[r2SCAN+rVV10] Ca₂BaBr₆ (#15): formation energy = -2.36 eV per atom
[DFT (r2SCAN)] RbPF6 (Fm-3m): formation energy = -2.99 eV per atom
[DFT (r2SCAN)] GaRhMg (#62), spin-unpolarized: formation energy = -0.57 eV per atom
[r2SCAN+rVV10] In2Te3 (Imm2): formation energy = -0.41 eV per atom [experimental value: In2Te3 (F-43m): formation enthalpy -47.4 kcal/mol, or -0.411 eV/atom (298 K, combustion calorimetry)]
[DFT (r2SCAN)] Sr₂FeO₅B (#62): formation energy = -2.68 eV per atom
[DFT (r2SCAN)] BiLaSb₄ (#12): formation energy = -0.50 eV per atom
[HSEsol] TlLiSe₂ (#164): formation energy = -0.60 eV per atom
[DFT (r2SCAN)] TlPd₅Sb (#123): formation energy = -0.37 eV per atom
[DFT (r2SCAN)] ZnLi₃Ge (#160): formation energy = -0.32 eV per atom
[r2SCAN+rVV10] RuCrMg₂O₆ (#163): formation energy = -2.21 eV per atom
[DFT (PBE)] ordered BaI₁.₆Cl₀.₄ (#71): formation energy = -1.96 eV per atom
[r2SCAN+U] Re₂Mn₂Sr₃O₁₂ (#4): formation energy = -2.47 eV per atom
[DFT (r2SCAN)] IrPbAgF₆ (#149): formation energy = -1.78 eV per atom
[DFT (r2SCAN)] half-Heusler PtScSb: formation energy = -1.31 eV per atom
[r2SCAN+D4] Hg₅O₄F₂ (#2), spin-unpolarized: formation energy = -0.73 eV per atom
[DFT (PBE)] CuCa₂Si₃ (#51): formation energy = -0.51 eV per atom
[DFT (r2SCAN)] Gd8O5N4H2 (R-3m): formation energy = -2.42 eV per atom
[DFT (PBE)] glaserite-type V₂YK₃O₈: formation energy = -2.60 eV per atom
[r2SCAN+rVV10] Y₂TlCsTe₄ (#10): formation energy = -1.44 eV per atom
[DFT (PBE)] BiBa₃I₃ (#221): formation energy = -1.56 eV per atom
[hybrid DFT (HSE06)] TiLuNaO₄ (#129): formation energy = -3.05 eV per atom
[DFT (r2SCAN)] AlHfFe₂ (#225): formation energy = -0.17 eV per atom
[DFT (PBE)] Zr₂AlTe₂ (#139): formation energy = -0.59 eV per atom
[r2SCAN+rVV10] PdCl₂ (#8): formation energy = -0.64 eV per atom [experimental value: PdCl2 (phase not stated): formation enthalpy -45.4 kcal/mol (298 K)]